Calculated properties

According to LAK on r²SCAN geometries, an O atom (bonded to 2 In and 1 Zn; 3.09 Å from the defect) at an O vacancy holding one H (charge -1; as H on metal; the missing O was bonded to 3 In; nearest metals In at 2.0 Å, In at 2.0 Å, In at 2.2 Å, In at 3.3 Å and In at 3.8 Å) in amorphous In-Zn mixed oxide with a molar In-to-Zn ratio of 2:1 (remark: such values missed their lab check; a learned potential made the glass; the structure isn't a minimum in HSE06; it may ionize in a larger cell; metals trap two of the electrons, and in HSE06 such forms are almost never as stable as charge +1; includes a lasting rearrangement of the glass) has a quadrupole coupling C_Q of ¹⁷O of 4.06 MHz.
At the rev-vdW-DF2//r²SCAN+rVV10 level, the etch step (*Si)2SiF2 + F2(g) → (*Si)SiF3 + *SiF (F2 breaking the Si-Si back bond; once the site has reacted with 1 F2) on Si(100)-(2×1) slab fully F-capped at the dimers, one F per dimer atom (1.18 nm² cell) (remark: not checked against measurements) shows a reaction energy (from the separated reactants to the product) of -7.06 eV and a reaction energy (from the separated reactants to the product, at the best site found) of -7.42 eV.
At the PBEsol + Boltzmann transport with a constant mean free path level, B19 MoRh (r2SCAN structure, axes b < a < c) (remark: the same calculation in r2SCAN missed its lab check; the lattice has imaginary phonons at 295 K in one or more functionals) shows an ordinary weak-field Hall coefficient at 295 K (negative if electron-like) (field along a) of 1.76 ×10⁻¹⁰ m³/C, an ordinary weak-field Hall coefficient at 295 K (negative if electron-like) (field along b) of 1.91 ×10⁻¹⁰ m³/C, an ordinary weak-field Hall coefficient at 295 K (negative if electron-like) (field along c) of 0.701 ×10⁻¹⁰ m³/C and an ordinary weak-field Hall coefficient at 295 K (negative if electron-like) (averaged over directions) of 1.46 ×10⁻¹⁰ m³/C.
According to ωB97M-V//ωB97X-D3(BJ), the gas-phase ion-pair formation e⁻ + FeCp(CO)2 → Fe(CO)2⁺ + Cp⁻ + e⁻ (remark: not checked against measurements) has a thermochemical threshold energy at 0 K of 8.33 eV.
At the transition-state theory on rev-vdW-DF2//r²SCAN+rVV10 level, HfCl4 adsorbed on a full inhibitor layer of bis(dimethylamino)dimethylsilane (bound by SiMe2(NMe2)2 + H* → SiC4H12N* + C2H7N; 0.7 per nm²) on methylated amorphous SiO2 (a model of SiOCH), with 2.8 Si-CH3 and 1.4 OH per nm² (1.45 nm² cell) (remark: not checked against measurements; one patch of a glass that a learned potential made; the slab may have a lower form; with estimated vibrations) shows a log10 of the rate constant of molecular desorption in s⁻¹ (150 °C) of 12.8.
At the optB86b-vdW level, a 3-layer stack of WSi2N4 in AbBcBbA BcCaCcB CbBaBbC stacking (sites lettered from the bottom, anions in capitals) (remark: not checked against measurements) shows a spacing between the facing atomic planes of layers 1 and 2 (from the bottom) of 2.990 Å and a spacing between the facing atomic planes of layers 2 and 3 (from the bottom) of 2.886 Å.
At the transition-state theory on PBEsol with r²SCAN+rVV10's prefactor level, a single Cu adatom on W(100) (remark: the same calculation in r2SCAN+rVV10 missed its lab check on barriers) shows a rate per path of hopping in the second easiest direction (25 °C) of 0.010 s⁻¹, a rate per path of hopping in the second easiest direction (100 °C) of 8.6 s⁻¹, a rate per path of hopping in the second easiest direction (250 °C) of 18000 s⁻¹ and a rate per path of hopping in the second easiest direction (400 °C) of 1.2e+06 s⁻¹.
According to scalar-relativistic r²SCAN, the isolated neutral Li–Pd diatomic system (lowest electronic state found, spin-unrestricted) has a net number of unpaired spins (0.8 Å apart) of 1, a net number of unpaired spins (0.9 Å apart) of 1, a net number of unpaired spins (1 Å apart) of 1, a net number of unpaired spins (1.1 Å apart) of 1, a net number of unpaired spins (1.2 Å apart) of 1 and a net number of unpaired spins (1.3 Å apart) of 1.
According to RPBE, the Σ43 (761)[-111] symmetric tilt grain boundary in bcc Nb (remark: the same calculation in r2SCAN missed its lab check) has a grain boundary energy of 0.722 J/m².
At the r²SCAN + harmonic transition-state theory level, V_O near the a-HfO₂/a-Al₂O₃ interface (1.9 Å into the amorphous Al2O3 from interface 1, total charge +2, reaction: H in the O vacancy + H on a nearby anion → the vacancy + H2) (remark: one path at one site in one model; only H's modes are counted, with one too many at the saddle; no tunnelling; not checked against measurements) shows a kinetic isotope effect on the forward rate, hydrogen over deuterium (at 125 °C) of 1.8, a kinetic isotope effect on the forward rate, hydrogen over deuterium (at 400 °C) of 1.3, a kinetic isotope effect on the reverse rate, hydrogen over deuterium (at 125 °C) of 1.2 and a kinetic isotope effect on the reverse rate, hydrogen over deuterium (at 400 °C) of 1.2.
According to ωB97M-V//ωB97X-D3(BJ), gaseous CH3CHNHCH(CH3)CH2CH3 (remark: not checked against measurements; the ion is at best metastable) has an adiabatic electron affinity of -0.34 eV.
At the r²SCAN+rVV10 level, a MgO/BeO superlattice (rock salt, (110) orientation) (3 and 1 cation planes in turn, stress-free, space group Pm) (remark: not checked against measurements) shows a share of O in the valence band edge of 0.97, a share of O in the conduction band edge of 0.51, a share of Mg in the conduction band edge of 0.33 and a share of Be in the conduction band edge of 0.16.
At the harmonic transition-state theory on r²SCAN+rVV10//rev-vdW-DF2 level, RuCl₄* + BH₂* → RuCl₃* + BH₂Cl* on Ru(0001) (remark: the same calculation in rev-vdW-DF2 missed its lab check on barriers; further bonds break past the saddle) shows a log10 of the forward rate constant in s⁻¹ (200 °C, per site at unit coverages) of 7.9, a log10 of the forward rate constant in s⁻¹ (300 °C, per site at unit coverages) of 9.0, a log10 of the forward rate constant in s⁻¹ (400 °C, per site at unit coverages) of 9.6 and a log10 of the backward rate constant in s⁻¹ (300 °C, per site at unit coverages) of 13.0.
At the LAK on r²SCAN geometries level, a Ga atom (bonded to 4 O; 3.12 Å from the defect) at interstitial H (charge -1; as H on metal; nearest metals In at 1.9 Å, Ga at 2.0 Å, Zn at 2.6 Å, Ga at 3.1 Å and Zn at 3.4 Å) in glassy InGaZnO₄ (remark: such values missed their lab check; a learned potential made the glass; usually not the lowest form at this charge) shows a quadrupole coupling C_Q of ⁷¹Ga of 22.5 MHz.
At the scalar-relativistic r²SCAN level, an isolated pair of neutral Pt and Bi atoms (lowest electronic state found, spin-unrestricted) shows an expectation value of S² (1 Å apart) of 0.75, an expectation value of S² (1.1 Å apart) of 0.76, an expectation value of S² (1.2 Å apart) of 0.76, an expectation value of S² (1.3 Å apart) of 3.76, an expectation value of S² (1.4 Å apart) of 3.76 and an expectation value of S² (1.5 Å apart) of 0.76.
According to binary-encounter-Bethe (BEB) theory on Hartree-Fock orbitals with an ωB97M-V threshold, gaseous Mo(CO) (name: carbonylmolybdenum) (remark: not checked against measurements; Hartree-Fock's electronic state may differ from DFT's) has a total electron-impact ionization cross section at 50 eV of 8.48 Å², a total electron-impact ionization cross section at 70 eV of 8.83 Å², a total electron-impact ionization cross section at 100 eV of 8.59 Å², a total electron-impact ionization cross section at 200 eV of 6.91 Å², a total electron-impact ionization cross section at 500 eV of 4.14 Å² and a total electron-impact ionization cross section at 1000 eV of 2.53 Å².
At the HSE06 on r²SCAN geometries level, an O atom (of a hydroxyl; neighbours Zn at 1.96 Å (which has 4 O), Zn at 2.03 Å (5 O), Zn at 2.07 Å (5 O); H at 1.017 Å; 1.02 Å from the defect) at interstitial H (charge +1; as a hydroxyl; nearest metals Zn at 2.2 Å, Zn at 2.4 Å, Zn at 2.5 Å, In at 2.6 Å and In at 2.7 Å) in amorphous In-Zn mixed oxide with a molar In-to-Zn ratio of 1:1 (remark: such values missed their lab check; a learned potential made the glass; includes a lasting rearrangement of the glass) shows a quadrupole coupling C_Q of ¹⁷O of -2.74 MHz and a field-gradient asymmetry η of 0.69.
According to PBE0-D3(BJ)//ωB97X-D3(BJ), the gas-phase ion-pair formation e⁻ + MoCl(CO)5 → MoCl(CO)4⁻ + CO⁺ + e⁻ (remark: not checked against measurements) has a thermochemical threshold energy at 0 K of 11.67 eV.
At the HSE06 hybrid DFT level, polar orthorhombic (Pca21) HfO2 with Sn on 6.25% of the cation sites and uncompensated vacancies on 3.12% of the O sites (stress-free, one quasi-random Hf30Sn2O62 cell, single domain, axis 1 the long one and 3 along the polarization as counted from fluorite) (remark: not checked against measurements) shows a piezoelectric constant d33 of -1.2 pm/V, a piezoelectric constant d31 of -4.9 pm/V, a piezoelectric constant d32 of -2.3 pm/V, a piezoelectric constant d15 of -5.2 pm/V, a piezoelectric constant d24 of 5.2 pm/V and a piezoelectric constant d33,f of a clamped film (along c) of -3.07 pm/V.
At the optB88-vdW//rev-vdW-DF2 level, the reaction Si3H8* → SiH3SiH2SiH2* + H* on Si-terminated C54-TiSi2(111) precovered with 10.3 Cl per nm² (1.36 nm² cell) (remark: the same calculation in rev-vdW-DF2 missed its lab check on clean surfaces' barriers; the layer has a lower arrangement that the search missed; the surface itself rearranges; counts from the reactant's rearranged layer; the top may be too high, as its layer is in a higher form than the reactant's; may include a further rebuilding of the surface; it binds differently on the clean surface) shows an energy of the transition state less that on the clean surface, both relative to the gas of 2.11 eV.
At the r²SCAN on HSE06 geometries level, a N dopant on an O site (N_O) in MgO in Fm-3m (charge 0, spin 1/2, about D3d symmetry, nucleus: N with 6 Mg at 2.13 to 2.14 Å, part of the defect and with the most spin) shows a quadrupole coupling eQVzz/h of ¹⁴N of 6.71 MHz and a net spin on the atom (in its Voronoi cell) of 0.767 electrons.
According to r²SCAN on HSE06 geometries, a Cu dopant on a Ti site (Cu_Ti) in anatase TiO₂ in I4₁/amd (charge +2, spin 5/2, about Cs symmetry, nucleus: O with 3 Ti at 1.91 to 2.03 Å, 3.88 Å from the atom with the most spin, mean of 2 alike) (remark: a lower, rearranged state exists) has a quadrupole coupling eQVzz/h of ¹⁷O of 1.26 MHz and a net spin on the atom (in its Voronoi cell) of 0.064 electrons.
According to PBEsol on HSE06 geometries, the model's 121 Si atoms bonded to four Si in the Si in a stack of SiO₂/Si(111) (remark: atoms' shifts narrowly missed their lab check; one small model of the interface; the frozen core made Si's shifts 12% too large in test molecules) has a mean initial-state Si 2p binding-energy shift (relative to the mean line inside the Si) of -0.06 eV, a lowest initial-state Si 2p binding-energy shift (relative to the mean line inside the Si) of -0.55 eV and a highest initial-state Si 2p binding-energy shift (relative to the mean line inside the Si) of 0.23 eV.
At the ωB97M-V/C-PCM//B3LYP-D4 level, hydrolytic Si–N scission by H₃O⁺(aq) in SiH₃-NHSiH₃ (H-rich nitride/polysilazane cluster model) (3 further explicit waters, etchant at 1 mol/L, associative path) (remark: this method missed its lab check; no saddle was found, so a constrained structure stands in for it) shows a Gibbs energy of the first transition state relative to the separated reactants (Si-O forms, 25 °C) of 31.8 kJ/mol and a Gibbs energy of the second transition state relative to the separated reactants (Si-N breaks and H transfer, 25 °C) of 32.0 kJ/mol.
At the DLPNO-CCSD(T)/CBS//B3LYP-D4 plus ωB97M-V/SMD solvation with no outer waters level, the aqueous speciation reaction [SiF(OH)₃] + HF = [SiF₂(OH)₂] + H₂O (remark: not checked against measurements, and ωB97M-V/SMD's mean absolute error on binding constants is 8.1 log units) shows a log10 of the equilibrium constant at 25 °C of 5.0.
At the RPBE//rev-vdW-DF2 level, the bond scission of adsorbed BHBr that gives BH* and Br* on molybdenum (321) (remark: not checked against measurements) shows a reaction energy (each species adsorbed separately) of -1.84 eV.
At the RPBE//rev-vdW-DF2 level, the reaction Ir(MeCp)(chd)* → Ir(chd)* + (MeCp)* on Ir(111) precovered with 3.7 NH per nm² (1.61 nm² cell, chd: 1,3-cyclohexadiene) (remark: the search may have missed a lower arrangement of the layer; DFT didn't follow the whole path; the reactant is unbound in this method, so this means little) shows an activation barrier from the adsorbed reactant of 1.72 eV.
At the HSE06-D3(BJ)//r²SCAN+rVV10 level, the etch step *HfCl + HCl(g) → *HfCl-Cl + H (on 1 O) (HCl splitting its H-Cl bond; once the site has reacted with 1 HCl) on uncovered monoclinic HfO₂ (-111) (1.31 nm² cell) (remark: not checked against measurements) shows an adsorption energy before reaction (negative if bound) of -0.77 eV.
At the LAK ΔSCF on r²SCAN geometries level, a Ga atom (neighbours O at 1.89, 1.94, 1.95 and 2.05 Å; H at 1.62 Å; nearest metal Ga at 2.73 Å; 1.62 Å from the defect) at interstitial H (charge -1; as H on metal; nearest metals Ga at 1.6 Å, Ga at 2.0 Å, Ga at 2.7 Å, Ga at 2.8 Å and Ga at 3.2 Å) in amorphous Ga2O3 (remark: not checked against measurements; a learned potential made the glass; usually not the lowest form at this charge; without the cell's charged background, about 0.2 eV higher per unit of positive charge) shows a core-level Ga 2p binding-energy shift (relative to its element's mean in the defect-free film) of -0.16 eV.
According to HSE06 + Boltzmann transport with a constant mean free path, LaMgAg in P-62m (r2SCAN structure) (remark: not checked against measurements) has a transverse orbital magnetoresistance Δρ/ρ (averaged over three axes, with field times mean free path at 100 T nm) of 2.1 %, a transverse orbital magnetoresistance Δρ/ρ (averaged over three axes, with field times mean free path at 1000 T nm) of 61 %, a longitudinal orbital magnetoresistance Δρ/ρ (averaged over three axes, with field times mean free path at 100 T nm) of 1.3 % and a longitudinal orbital magnetoresistance Δρ/ρ (averaged over three axes, with field times mean free path at 1000 T nm) of 23 %.
At the rev-vdW-DF2 level, Cl transfer from adsorbed SiH₃Cl to the Ni/Si-terminated NiSi(010) surface (unit cell with b < a < c) to give SiH₃* and Cl* shows a Si-Cl distance in the transition state (breaking bond) of 2.54 Å, a magnitude of the transition state's imaginary frequency (rigid slab) of 144 cm-1, a net Bader charge on the adsorbate in the transition state of -0.33 e and a zero-point correction to the forward barrier of -0.03 eV.
At the rev-vdW-DF2 level, cyclo[CH(SiI2)CHCHCHCH] adsorbed on Si-terminated TaSi2(10-12) (remark: some starts fell apart, so it may be short-lived) shows a longest I-Si bond length within the adsorbate of 2.68 Å, a Si-C bond length within the adsorbate of 1.93 Å and a longest C-C bond length within the adsorbate of 1.55 Å.